[r2SCAN+D4] Li₃Zr₂Ir₄Te₁₂ [No. 10]: ρ = 7.83 g/cm3, energy relative to competing phases = 76 meV atom⁻¹, N(EF) = 0.21 per eV per atom
[DFT (r2SCAN)] LaHf₂NbC₂N₂ [No. 166]: ρ = 10.23 g/cm3, energy relative to competing phases = 24 meV atom⁻¹, cohesive energy Ec = 7.30 eV per atom, N(EF) = 0.30 per eV per atom
[DFT (r2SCAN)] Pt₃In₅ [No. 166]: ρ = 11.55 g/cm3, energy relative to competing phases = 22 meV atom⁻¹, cohesive energy Ec = 4.22 eV per atom, N(EF) = 0.36 per eV per atom
[DFT (r2SCAN)] Ge3Nb3O14 [P-1]: ρ = 5.40 g/cm3, energy relative to competing phases = 129 meV atom⁻¹, cohesive energy Ec = 5.74 eV per atom